Calculated properties

Task: estimate the SOGGA result for a neutral vacancy on the Ti sublattice (next to 7 Co, 1 Ta and 6 Ti) in orthorhombic Co5TaTi6 (space group Immm) (24-site supercell) (remark: doubtful).
Answer: net spin moment of the cell 2.324 μB

Task: estimate the r2SCAN result for a thin (001)-oriented layer of HfO8Ti2V (~10 Å thick, indexed on the ordered crystal's axes).
Answer: work function 5.82 eV

Q: What does r2SCAN give for the (11-20) surface plane of rhombohedral In5NP4 (space group R3m) (6.1 Å slab)?
A: The mean distance to the nearest neighbour is 2.405 Å, the distance between the film's outermost nuclei is 4.686 Å and the shortest distance between two atoms is 2.076 Å.

Q: What does PBEsol give for Rb3KZn2Sn2 (space group Pm)?
A: The volume is 37.1 Å³ per atom.

Task: estimate the HISS result for the (010) surface plane of monoclinic MgPb3S3Se (space group Cm) (8.2 Å slab).
Answer: ionization energy 5.41 eV

Task: estimate the r2SCAN+SOC result for the (110) surface of WIr2Ga (space group P4/mmm) (8.0 Å film).
Answer: work function 4.83 eV

Task: estimate the r2SCAN result for the (10-10) surface plane of rhombohedral Co2Ga4IrNi (space group R-3m) (3.6 Å slab).
Answer: surface energy 1.60 J/m²

Task: estimate the r2SCAN result for an As atom occupying a Te lattice site (4-fold site) in monoclinic K2Te5 (space group C2/m) (1 of 20 replaced).
Answer: lattice constant a 11.36 Å, lattice constant b 8.905 Å, lattice constant c 5.829 Å, mean distance from the doped site to its 4 nearest neighbours 2.875 Å and change in volume per atom -1.844 %

Q: What does r2SCAN give for trigonal CoNi2Si3V3 (space group P3m1)?
A: The theoretical band gap is 0.00 eV.

Q: What does r2SCAN give for a neutral Hf interstitial in Hf3Ge (space group P1) (32-atom cell) (remark: doubtful: the result may have an error that comes from the set-up or the analysis)?
A: The largest shift of a host atom is 2.487 Å.

Task: estimate the vdW-DF3-opt2 result for tetragonal BaIn2Te4 (space group P4/nbm) (remark: doubtful: it includes the strain energy of another functional's geometry).
Answer: formation energy -0.75 eV per atom

Task: estimate the r2SCAN result for the (010) surface plane of monoclinic Ag2Cu2O6Te (space group C2/m) (8.8 Å slab) (remark: not the ground state).
Answer: largest spin moment on one atom 0.640 μB

Q: What does HSE06 give for the (100) surface plane of tetragonal Ag3BaSn (space group I4mm) (7.4 Å slab)?
A: The work function is 3.56 eV.

Task: estimate the HSE06+D3(BJ) result for Al substituting for Ni in Ni2PTe2 (space group P63/mmc) (1 in 12).
Answer: density of states within about 0.4 eV of the Fermi level 0.354 states/eV per atom

Q: What does DSH give for a neutral vacancy on the Te sublattice (3-fold site) in monoclinic CaCd2Cs2Te4 (space group C2/m) (36-site supercell)?
A: The theoretical widest gap near the Fermi level is 2.470 eV and the theoretical gap between filled and empty levels is 2.470 eV.

Task: estimate the vdW-DF-C09 result for the (110) surface of CsRb4Br5 (space group I4/mmm) (13.9 Å film).
Answer: ionization energy 5.54 eV